Calculations on the removal of one surface atom as SiCl(g) on Si(100)-(2×1), with one OH and one H on each dimer, and every OH on the same side of the row, after replacing 3.4 OH per nm² by Cl (1.18 nm² cell) with HSE06//r²SCAN+rVV10 (remark: not checked against measurements; an upper bound) yield a lowest-energy removal cost among the sites examined, any ligands taken off the surface of 6.12 eV.
With RPBE//r²SCAN+rVV10, we obtain for the removal of one surface atom as MoBr4(g) on initially bare Mo(110), after adsorbing 7.2 Br per nm² (0.84 nm² cell) (remark: not checked against measurements; an upper bound) a lowest-energy removal cost among the sites examined, any ligands taken off the surface of 6.18 eV.
With r²SCAN+rVV10, we obtain for the removal of one surface atom as ZrF4(g) on fluorinated monoclinic ZrO2 (001) surface with 7.5 F in bridging sites per nm², after 3.7 HF per nm² adsorbed (1.07 nm² cell) (remark: not checked against measurements; an upper bound) a lowest-energy removal cost among the sites examined, any ligands taken off the surface of 5.25 eV.
With r²SCAN+rVV10, we obtain for the removal of one surface atom as PtO2(g) on O-covered Pt(111) at a coverage of 7.5 O atoms/nm², starting from the clean surface (0.80 nm² cell) (remark: not checked against measurements; a rebuilt layer, which a real surface needn't reach; an upper bound) a lowest-energy removal cost among the sites examined, any ligands taken off the surface of 5.05 eV.
With rev-vdW-DF2//r²SCAN+rVV10, we obtain for the removal of one surface atom as H2O(g) on rearranged F-bearing amorphous SiO2 surface at an adsorbed HF coverage of 1.4 nm⁻² (1.45 nm² cell) (remark: not checked against measurements; a rebuilt layer, which a real surface needn't reach; an upper bound; one patch of a glass that a learned potential made) a lowest-energy removal cost among the sites examined, any ligands taken off the surface of 5.43 eV.
Calculations on the removal of one surface atom as IrF4(g) on F-covered Ir(111) at a coverage of 7.9 F atoms/nm², starting from the clean surface (0.76 nm² cell) with r²SCAN+rVV10 (remark: not checked against measurements; an upper bound) yield a lowest-energy removal cost among the sites examined, any ligands taken off the surface of 5.43 eV.
Calculations on the removal of one surface atom as SiH2Cl(g) on 4H-SiC(0001), with one H on each top Si atom, after adsorbing 3.1 HCl per nm² (0.98 nm² cell) with rev-vdW-DF2//r²SCAN+rVV10 (remark: not checked against measurements; a rebuilt layer, which a real surface needn't reach; an upper bound; on the hexagonally stacked one of this polytype's two terraces) yield a lowest-energy removal cost among the sites examined, any ligands taken off the surface of 2.93 eV.
Calculations on the removal of one surface atom as SiO(g) on Si0.5Ge0.5(100)-(2×1):Cl surface (one Cl on each dimer atom) with 6.5 O per nm² then adsorbed (1.23 nm² cell) with rev-vdW-DF2//r²SCAN+rVV10 (remark: not checked against measurements; a rebuilt layer, which a real surface needn't reach; an upper bound; one random arrangement of the alloy) yield a lowest-energy removal cost among the sites examined, any ligands taken off the surface of 3.42 eV.
With RPBE//r²SCAN+rVV10, we obtain for the removal of one surface atom as CO(g) on bare 2×1-reconstructed diamond(100), dimers symmetric, following oxygen adsorption to 4.0 × 10¹⁴ cm⁻² (1.01 nm² cell) (remark: not checked against measurements; a rebuilt layer, which a real surface needn't reach; an upper bound; its electronic state is in doubt; r2SCAN+rVV10's magnetism here may be an artefact) a lowest-energy removal cost among the sites examined, any ligands taken off the surface of 1.93 eV.
With HSE06//r²SCAN+rVV10, we obtain for the removal of one surface atom as AlF3(g) on initially bare (10-10)-oriented AlN after a surface uptake of 6.5 × 10¹⁴ HF/cm² (0.93 nm² cell) (remark: not checked against measurements; an upper bound) a lowest-energy removal cost among the sites examined, any ligands taken off the surface of 7.20 eV.
With rev-vdW-DF2//r²SCAN+rVV10, we obtain for the removal of one surface atom as ZnF2(g) on rearranged fluorinated wurtzite-type ZnO(10-10) with surface F, after 2-for-1 replacement of oxygen by fluorine (1.5 O replaced per nm²) (1.34 nm² cell) (remark: not checked against measurements; a rebuilt layer, which a real surface needn't reach; an upper bound) a lowest-energy removal cost among the sites examined, any ligands taken off the surface of 2.57 eV.
With RPBE//r²SCAN+rVV10, we obtain for the removal of one surface atom as CuI2(g) on I-covered Cu(111) at a coverage of 4.6 I atoms/nm², starting from the clean surface (0.66 nm² cell) (remark: not checked against measurements; an upper bound) a lowest-energy removal cost among the sites examined, any ligands taken off the surface of 2.99 eV.
Calculations on the removal of one surface atom as InF3(g) on initially clean bixbyite In2O3(111) with 3.4 O atoms per nm² each replaced by 2 F (1.78 nm² cell) with RPBE//r²SCAN+rVV10 (remark: not checked against measurements; a rebuilt layer, which a real surface needn't reach; an upper bound) yield a lowest-energy removal cost among the sites examined, any ligands taken off the surface of 3.77 eV.
With rev-vdW-DF2//r²SCAN+rVV10, we obtain for the removal of one surface atom as Ni(g) on initially bare NiAl(110), after adsorbing 1.1 Cl per nm² (0.92 nm² cell) (remark: not checked against measurements; an upper bound) a lowest-energy removal cost among the sites examined, any ligands taken off the surface of 5.50 eV.
With RPBE//r²SCAN+rVV10, we obtain for the removal of one surface atom as GeCl(g) on initially unpassivated, dimerized germanium (100) in the buckled p(2×2) structure, after adsorbing 6.3 chlorine atoms per nm² (1.28 nm² cell) (remark: not checked against measurements; an upper bound) a lowest-energy removal cost among the sites examined, any ligands taken off the surface of 3.30 eV.
Calculations on the removal of one surface atom as H2O(g) on hydroxylated monoclinic HfO2(001), with 7.6 bridging OH per nm², after adsorbing 7.6 HCl per nm² (1.05 nm² cell) with RPBE//r²SCAN+rVV10 (remark: not checked against measurements; an upper bound) yield a lowest-energy removal cost among the sites examined, any ligands taken off the surface of 0.57 eV.
With RPBE//r²SCAN+rVV10, we obtain for the removal of one surface atom as ZnF2(g) on surface of amorphous InGaZnO4, initially clean, with HF adsorbed at an areal density of 12.0 nm⁻² (1.16 nm² cell) (remark: not checked against measurements; a rebuilt layer, which a real surface needn't reach; an upper bound; one patch of a glass that a learned potential made) a lowest-energy removal cost among the sites examined, any ligands taken off the surface of 1.24 eV.
Calculations on the removal of one surface atom as AlF(g) on F-covered Al(110) at a coverage of 17.8 F atoms/nm², starting from the clean surface (0.90 nm² cell) with RPBE//r²SCAN+rVV10 (remark: not checked against measurements; a rebuilt layer, which a real surface needn't reach; an upper bound) yield a lowest-energy removal cost among the sites examined, any ligands taken off the surface of 2.53 eV.
With rev-vdW-DF2//r²SCAN+rVV10, we obtain for the removal of one surface atom as WO3(g) on O-covered W(110) at a coverage of 7.1 O atoms/nm², starting from the clean surface (0.85 nm² cell) (remark: not checked against measurements; an upper bound) a lowest-energy removal cost among the sites examined, any ligands taken off the surface of 10.86 eV.
Calculations on the removal of one surface atom as TaF5(g) on restructured amorphous Ta2O5 surface bearing OH groups following uptake of 4.7 HF per nm² (1.27 nm² cell) with HSE06//r²SCAN+rVV10 (remark: not checked against measurements; a rebuilt layer, which a real surface needn't reach; an upper bound; one patch of a glass that a learned potential made) yield a lowest-energy removal cost among the sites examined, any ligands taken off the surface of 3.87 eV.
With r²SCAN+rVV10, we obtain for the removal of one surface atom as NiI2(g) on initially bare NiSi(010), in the setting Pnma, whose b is the shortest axis, after adsorbing 7.1 I per nm² (1.13 nm² cell) (remark: not checked against measurements; a rebuilt layer, which a real surface needn't reach; an upper bound; the starting surface has a lower form) a lowest-energy removal cost among the sites examined, any ligands taken off the surface of 3.96 eV.
Calculations on the removal of one surface atom as H2O(g) on initially bare α-MoO3(010), after adsorbing 3.1 HF per nm² (1.29 nm² cell) with RPBE//r²SCAN+rVV10 (remark: not checked against measurements; an upper bound; the slab may be too thin) yield a lowest-energy removal cost among the sites examined, any ligands taken off the surface of 0.69 eV.
With RPBE//r²SCAN+rVV10, we obtain for the removal of one surface atom as MoO3(g) on MoS2 (monolayer) after 1:2 replacement of sulfur by oxygen (8.6 S nm⁻² replaced) (1.40 nm² cell) (remark: not checked against measurements; a rebuilt layer, which a real surface needn't reach; an upper bound) a lowest-energy removal cost among the sites examined, any ligands taken off the surface of 2.40 eV.
With r²SCAN+rVV10, we obtain for the removal of one surface atom as AlO(g) on O adsorbed on clean RuAl(110), coverage 16.0 nm⁻² (1.00 nm² cell) (remark: not checked against measurements; a rebuilt layer, which a real surface needn't reach; an upper bound; r2SCAN+rVV10's magnetism here may be an artefact) a lowest-energy removal cost among the sites examined, any ligands taken off the surface of 7.72 eV.
Calculations on the removal of one surface atom as GaF3(g) on initially bare (10-10)-oriented GaN after a surface uptake of 3.0 × 10¹⁴ HF/cm² (0.99 nm² cell) with r²SCAN+rVV10 (remark: not checked against measurements; an upper bound) yield a lowest-energy removal cost among the sites examined, any ligands taken off the surface of 7.03 eV.
With r²SCAN+rVV10, we obtain for the removal of one surface atom as TiF4(g) on restructured pre-fluorinated rutile TiO2(110) carrying terminal and bridge-bonded F, following adsorption of 3.5 HF molecules per nm² (1.15 nm² cell) (remark: not checked against measurements; a rebuilt layer, which a real surface needn't reach; an upper bound; sensitive to the slab's thickness) a lowest-energy removal cost among the sites examined, any ligands taken off the surface of 1.50 eV.
Calculations on the removal of one surface atom as AgBr(g) on Br-covered Ag(100) at a coverage of 9.0 Br atoms/nm², starting from the clean surface (1.33 nm² cell) with r²SCAN+rVV10 (remark: not checked against measurements; a rebuilt layer, which a real surface needn't reach; an upper bound) yield a lowest-energy removal cost among the sites examined, any ligands taken off the surface of 2.40 eV.
Calculations on the removal of one surface atom as RuO4(g) on O-covered Ru(10-10) at a coverage of 26.2 O atoms/nm², starting from the clean surface (0.92 nm² cell) with r²SCAN+rVV10 (remark: not checked against measurements; a rebuilt layer, which a real surface needn't reach; an upper bound; its electronic state is in doubt; r2SCAN+rVV10's magnetism here may be an artefact) yield a lowest-energy removal cost among the sites examined, any ligands taken off the surface of 6.61 eV.
Calculations on the removal of one surface atom as SnF4(g) on fluorinated (110) face of rutile-phase SnO2 with, per square nanometer, 4.7 terminal and 4.7 bridging fluorine atoms and an additional 0.8 adsorbed HF (1.29 nm² cell) with r²SCAN+rVV10 (remark: not checked against measurements; an upper bound; sensitive to the slab's thickness) yield a lowest-energy removal cost among the sites examined, any ligands taken off the surface of 5.95 eV.
With rev-vdW-DF2//r²SCAN+rVV10, we obtain for the removal of one surface atom as H2O(g) on surface of amorphous Al2O3, initially clean, with HCl adsorbed at an areal density of 14.4 nm⁻² (1.11 nm² cell) (remark: not checked against measurements; a rebuilt layer, which a real surface needn't reach; an upper bound; one patch of a glass that a learned potential made) a lowest-energy removal cost among the sites examined, any ligands taken off the surface of 1.06 eV.
With rev-vdW-DF2//r²SCAN+rVV10, we obtain for the removal of one surface atom as InCl(g) on initially bare (110)-oriented InP after a surface uptake of 4.1 × 10¹⁴ HCl/cm² (1.47 nm² cell) (remark: not checked against measurements; an upper bound) a lowest-energy removal cost among the sites examined, any ligands taken off the surface of 2.75 eV.
Calculations on the removal of one surface atom as TiCl3(g) on TiN(111), with a full layer of O in the places of the next N, after adsorbing 19.4 Cl per nm² (0.93 nm² cell) with RPBE//r²SCAN+rVV10 (remark: not checked against measurements; a rebuilt layer, which a real surface needn't reach; an upper bound) yield a lowest-energy removal cost among the sites examined, any ligands taken off the surface of 1.64 eV.